Formula & Space group & Functional & Result \\
\hline
Ir2RhCo3 & P3m1 & PBEsol & elastic modulus C$_{13}$ 148.9 GPa; elastic modulus C$_{33}$ 511.4 GPa; elastic modulus C$_{44}$ 128.8 GPa; maximum site-projected spin moment 1.769 μ_B; ν$_H$ 0.266; speed of sound (longitudinal, polycrystalline) 5.790 km s⁻¹ \\
CoNi3Cu2 & P3m1 & PBEsol & elastic modulus C$_{13}$ 116.5 GPa; elastic modulus C$_{33}$ 384.7 GPa; elastic modulus C$_{44}$ 74.21 GPa; maximum site-projected spin moment 1.709 μ_B; ν$_H$ 0.309; speed of sound (longitudinal, polycrystalline) 5.939 km s⁻¹ \\
SrPtO3 & R-3 & PBEsol & elastic modulus C$_{13}$ 96.50 GPa; elastic modulus C$_{33}$ 162.1 GPa; elastic modulus C$_{44}$ 53.91 GPa; ν$_H$ 0.376; speed of sound (longitudinal, polycrystalline) 4.782 km s⁻¹; polycrystalline transverse sound velocity 2.131 km s⁻¹ \\
VSb3Se8 & R-3m & rVV10 & elastic modulus C$_{13}$ 17.67 GPa; elastic modulus C$_{33}$ 37.01 GPa; elastic modulus C$_{44}$ 8.35 GPa; maximum site-projected spin moment 1.132 μ_B; ν$_H$ 0.300 \\
LiTaO2 & P63/mmc & PBEsol & elastic modulus C$_{13}$ 48.84 GPa; elastic modulus C$_{33}$ 257.7 GPa; elastic modulus C$_{44}$ 65.61 GPa; ν$_H$ 0.227; speed of sound (longitudinal, polycrystalline) 5.811 km s⁻¹; polycrystalline transverse sound velocity 3.453 km s⁻¹ \\
tetragonal Ni$_4$Cu$_5$ & I4/mmm, no. 139 & PBEsol & elastic modulus C$_{13}$ 167.4 GPa; elastic modulus C$_{33}$ 247.3 GPa; elastic modulus C$_{44}$ 114.1 GPa; maximum site-projected spin moment 0.123 μ_B; ν$_H$ 0.330; speed of sound (longitudinal, polycrystalline) 5.595 km s⁻¹ \\
Ni15In4Sn & P4/mmm & PBEsol & elastic modulus C$_{13}$ 152.1 GPa; elastic modulus C$_{33}$ 237.9 GPa; elastic modulus C$_{44}$ 108.2 GPa; maximum site-projected spin moment 0.253 μ_B; ν$_H$ 0.319 \\
tetragonal CoNi$_2$ & I4$_1$/amd, no. 141 & PBEsol & elastic modulus C$_{13}$ 189.1 GPa; elastic modulus C$_{33}$ 330.6 GPa; elastic modulus C$_{44}$ 163.0 GPa; maximum site-projected spin moment 1.720 μ_B; ν$_H$ 0.284; speed of sound (longitudinal, polycrystalline) 6.450 km s⁻¹ \\
Ti2NbSb & P4/mmm & PBEsol & elastic modulus C$_{13}$ 82.91 GPa; elastic modulus C$_{33}$ 278.3 GPa; elastic modulus C$_{44}$ 75.52 GPa; ν$_H$ 0.279; speed of sound (longitudinal, polycrystalline) 5.690 km s⁻¹; polycrystalline transverse sound velocity 3.153 km s⁻¹ \\
trigonal Zr$_3$S$_2$Se$_4$ & P3m1, no. 156 & rVV10 & elastic modulus C$_{13}$ 11.66 GPa; elastic modulus C$_{33}$ 43.54 GPa; elastic modulus C$_{44}$ 10.53 GPa; ν$_H$ 0.242 \\
tetragonal MgHgTe$_2$ & I$\bar{4}$2d, no. 122 & PBEsol & elastic modulus C$_{13}$ 33.75 GPa; elastic modulus C$_{33}$ 49.79 GPa; elastic modulus C$_{44}$ 17.88 GPa; ν$_H$ 0.353; speed of sound (longitudinal, polycrystalline) 3.067 km s⁻¹; polycrystalline transverse sound velocity 1.460 km s⁻¹ \\
tetragonal BeZn$_4$S$_5$ & I$\bar{4}$m2, no. 119 & PBEsol & elastic modulus C$_{13}$ 66.29 GPa; elastic modulus C$_{33}$ 117.3 GPa; elastic modulus C$_{44}$ 52.11 GPa; ν$_H$ 0.297; speed of sound (longitudinal, polycrystalline) 5.825 km s⁻¹; polycrystalline transverse sound velocity 3.131 km s⁻¹ \\
tetragonal Cu$_2$ZnCl$_4$ & I$\bar{4}$2m, no. 121 & PBEsol & elastic modulus C$_{13}$ 21.63 GPa; elastic modulus C$_{33}$ 35.27 GPa; elastic modulus C$_{44}$ 15.67 GPa; ν$_H$ 0.318; speed of sound (longitudinal, polycrystalline) 3.167 km s⁻¹; polycrystalline transverse sound velocity 1.637 km s⁻¹ \\
tetragonal TiCoNiZn & I$\bar{4}$m2, no. 119 & PBEsol & elastic modulus C$_{13}$ 171.1 GPa; elastic modulus C$_{33}$ 232.8 GPa; elastic modulus C$_{44}$ 119.0 GPa; ν$_H$ 0.319; speed of sound (longitudinal, polycrystalline) 6.062 km s⁻¹; polycrystalline transverse sound velocity 3.122 km s⁻¹ \\
tetragonal FrLiHgSe$_2$ & I$\bar{4}$m2, no. 119 & PBEsol & elastic modulus C$_{13}$ 16.02 GPa; elastic modulus C$_{33}$ 35.22 GPa; elastic modulus C$_{44}$ 14.42 GPa; ν$_H$ 0.252; speed of sound (longitudinal, polycrystalline) 2.551 km s⁻¹; polycrystalline transverse sound velocity 1.470 km s⁻¹ \\
tetragonal CrPt$_5$ & P4/mmm, no. 123 & PBEsol & elastic modulus C$_{13}$ 216.0 GPa; elastic modulus C$_{33}$ 399.2 GPa; elastic modulus C$_{44}$ 89.26 GPa; maximum site-projected spin moment 0.382 μ_B; ν$_H$ 0.345; speed of sound (longitudinal, polycrystalline) 4.599 km s⁻¹ \\